1. a Ge vacancy near the interface of pseudomorphic Ge on Si(001), 3.6 Å into the Ge from interface 1, at a site bonded to 4 Ge: HSE06 (remark: one site in one model; this method missed its lab check) vertical trap level E_T − E_V(Ge) for charge -2 → -1 0.14 eV, Franck-Condon shift in the final state of the -2 → -1 charge transition 0.13 eV, mass-weighted distortion ΔQ (-1/-2) 3.3 amu^½ Å